First-principles data

RuAl2 in I4/mmm, #139, (100) face, 15.6 Å film | DFT-PBE | vacuum work function: 4.32 eV
ordered PdGe0.5Si0.5 in Pmc21, #26, (010) face, 12.6 Å film | optB86b-vdW | vacuum work function: 4.54 eV
Mn2PdNi, (110)-oriented film, about 8 Å thick (on the ordered crystal's own axes), with Co for the outermost Mn | DFT (r2SCAN) | vacuum work function: 4.69 eV
NbCd3, (111)-oriented film, about 12 Å thick | DFT-PBE | vacuum work function: 4.06 eV
B19 MoIr, (001) face, 4.8 Å film | DFT-PBEsol | vacuum work function: 5.28 eV
Ta3B2, (100) film, about 9 Å thick | DFT (LDA) | vacuum work function: 4.06 eV
hexagonal MoP, (11-20) face, 6.4 Å film | DFT-PBEsol | vacuum work function: 4.61 eV
NiSi, (100)-oriented film, about 10 Å thick, with Ge for the outermost Si | DFT (LDA) | vacuum work function: 4.73 eV
YAlSi in Cmcm, #63, (110) face, 7.5 Å film | DFT (LDA) | vacuum work function: 4.11 eV
PaPt3 in P63/mmc, #194, (0001) face, 10.1 Å film | DFT (r2SCAN) | vacuum work function: 4.34 eV
Pd2Ni3 in Immm, #71, (001) face, 13.5 Å film | DFT-PBE | vacuum work function: 4.64 eV
MgCuAl2 in Cmcm, (001) surface, 3.5 Å film | DFT-PBEsol | vacuum work function: 4.11 eV